Tl3NpSb2Te6 (space group C2/m)
functional: r2SCAN+rVV10
ΔHf: -0.49 eV/atom

Pb5Zr4TiO15 (space group P1)
functional: r2SCAN + spin-orbit coupling
valence-band spin-splitting energy: 11 meV
valence-band spin-splitting strength αv: 0.29 eV Å
conduction-band spin splitting: 0.00 meV

NbVW6 (space group Cmmm)
functional: DFT (r2SCAN)
occupation n_4d per Nb atom: 4.3
DOS-weighted average of E − EF over occupied Nb 4d states: -2.57 eV
occupation n_3d per V atom: 3.9
DOS-weighted average of E − EF over occupied V 3d states: -1.76 eV
occupation n_5d per W atom: 4.9
DOS-weighted average of E − EF over occupied W 5d states: -2.67 eV

CrZrF6 (space group I4/mmm)
functional: hybrid DFT (HSE06)
computed minimum vertical gap between the valence and conduction bands: 3.81 eV